Calculated properties

## In2PSb [P3m1], (11-20) surface, 8.7 Å film
PBE results
remark: doubtful: it includes the strain energy of another functional's geometry
surface energy σ: 0.29 J/m²